First-principles data

Ru (P6_3/mmc), exchange of a solute Nb atom with a neighboring Ru vacancy, 2.7 Å jump with fractional vector 1, 1, 0; RPBE (remark: not checked against measurements); energy barrier: 1.34 eV